Simulation summary

ωB97M-V//ωB97X-D3(BJ) run on CH₃CH + H⁺ dissociation channel of isolated C₂H₅⁺, parent molecule: ethyl radical (remark: not checked against measurements; a ground state's spin is unsure) finished: ΔE_diss(0 K) = 10.05 eV
ωB97M-V//ωB97X-D3(BJ) run on gas-phase dissociation c-C4HF7⁻ (much stretched) → C4HF6⁻ (SMILES F[C]1C(F)C(F)(F)C1(F)F) + F, parent molecule: heptafluorocyclobutane (remark: not checked against measurements) finished: ΔE_diss(0 K) = 2.59 eV
ωB97M-V//ωB97X-D3(BJ) run on dissociation of TeOF⁻ into TeF and O⁻ in the gas phase (remark: not checked against measurements) finished: ΔE_diss(0 K) = 4.27 eV
ωB97M-V//ωB97X-D3(BJ) run on gas-phase dissociation AlMe2(Me-amd)⁺ → AlMe2 + Me-amd⁺ (rearranged), Me-amd: N,N'-dimethylacetamidinato (remark: not checked against measurements) finished: ΔE_diss(0 K) = 5.69 eV
ωB97M-V//ωB97X-D3(BJ) run on gas-phase dissociation BMe2(OiPr)⁺ → BMe2⁺ + OiPr (remark: not checked against measurements) finished: ΔE_diss(0 K) = 2.44 eV
ωB97M-V//ωB97X-D3(BJ) run on gas-phase dissociation PH(NMe2)⁺ → P(NMe2) + H⁺ (remark: not checked against measurements) finished: ΔE_diss(0 K) = 9.91 eV
ωB97M-V//ωB97X-D3(BJ) run on gas-phase dissociation RuMeCl2⁻ → RuMeCl⁻ + Cl (remark: not checked against measurements) finished: ΔE_diss(0 K) = 4.05 eV
ωB97M-V//ωB97X-D3(BJ) run on gas-phase dissociation ZnMe(dmp)⁺ → Zn(dmp)⁺ + CH3, dmp: 3-dimethylaminopropyl (remark: not checked against measurements) finished: ΔE_diss(0 K) = 1.63 eV
ωB97M-V//ωB97X-D3(BJ) run on gas-phase dissociation TaCl4(dmp)⁺ → TaCl4⁺ + dmp, dmp: 3-dimethylaminopropyl (remark: not checked against measurements; the ion is at best metastable) finished: ΔE_diss(0 K) = 2.20 eV
ωB97M-V//ωB97X-D3(BJ) run on SiH₂Cl + SiH₃⁺ product channel in the gas-phase dissociation of Si₂H₅Cl⁺, parent molecule: chlorodisilane (remark: not checked against measurements) finished: ΔE_diss(0 K) = 1.71 eV
ωB97M-V//ωB97X-D3(BJ) run on gas-phase dissociation Zr(NMe2)2⁺ → Zr(NMe2) + NMe2⁺ (remark: not checked against measurements; a ground state's spin is unsure; the ion is taken intact, though it has a lower isomer) finished: ΔE_diss(0 K) = 7.09 eV
ωB97M-V//ωB97X-D3(BJ) run on GeCl₂ + NH₃⁺ product channel in the gas-phase dissociation of GeCl₂(NH₃)⁺ (remark: not checked against measurements) finished: ΔE_diss(0 K) = 2.28 eV
ωB97M-V//ωB97X-D3(BJ) run on I atom loss from the rearranged gas-phase SeI₄⁺ ion to give SeI₃⁺ (remark: not checked against measurements) finished: ΔE_diss(0 K) = 0.52 eV
ωB97M-V//ωB97X-D3(BJ) run on gas-phase decomposition of the Ir(NH₂)₃⁻ anion to NH₂⁻ and neutral Ir(NH₂)₂ (remark: not checked against measurements; includes a large, rough spin-orbit shift) finished: ΔE_diss(0 K) = 2.65 eV
ωB97M-V//ωB97X-D3(BJ) run on gas-phase dissociation SnH2(vinyl)⁻ → SnH(vinyl)⁻ + H (remark: not checked against measurements) finished: ΔE_diss(0 K) = 2.74 eV
ωB97M-V//ωB97X-D3(BJ) run on gas-phase dissociation YCl2(OEt)⁻ → YCl(OEt)⁻ + Cl (remark: not checked against measurements) finished: ΔE_diss(0 K) = 5.25 eV
ωB97M-V//ωB97X-D3(BJ) run on NBr₂ + Br⁺ dissociation channel of isolated NBr₃⁺ (remark: not checked against measurements) finished: ΔE_diss(0 K) = 3.83 eV
ωB97M-V//ωB97X-D3(BJ) run on gas-phase decomposition of the HfCl₂(OH)⁻ anion to OH⁻ and neutral HfCl₂ (remark: not checked against measurements) finished: ΔE_diss(0 K) = 4.89 eV
ωB97M-V//ωB97X-D3(BJ) run on the gas-phase dissociation Ta(vinyl)F4⁺ → Ta(vinyl)F3⁺ + F (remark: not checked against measurements) finished: ΔE_diss(0 K) = 3.21 eV
ωB97M-V//ωB97X-D3(BJ) run on gas-phase dissociation TiCl2(OMe)2⁺ → TiCl(OMe)2⁺ + Cl (remark: not checked against measurements) finished: ΔE_diss(0 K) = 1.51 eV
ωB97M-V//ωB97X-D3(BJ) run on the gas-phase dissociation GeCl3(dmp)⁻ → GeCl3⁻ + dmp, dmp: 3-dimethylaminopropyl (remark: not checked against measurements) finished: ΔE_diss(0 K) = 0.81 eV
ωB97M-V//ωB97X-D3(BJ) run on gas-phase dissociation GaMe2(OCH2CF3)⁺ → GaMe2⁺ + OCH2CF3 (remark: not checked against measurements) finished: ΔE_diss(0 K) = 1.09 eV
ωB97M-V//ωB97X-D3(BJ) run on the gas-phase dissociation GaHFCl⁺ → GaHF + Cl⁺ (remark: not checked against measurements) finished: ΔE_diss(0 K) = 5.87 eV
ωB97M-V//ωB97X-D3(BJ) run on the gas-phase dissociation POCl3⁻ → POCl2⁻ + Cl (remark: not checked against measurements) finished: ΔE_diss(0 K) = 1.62 eV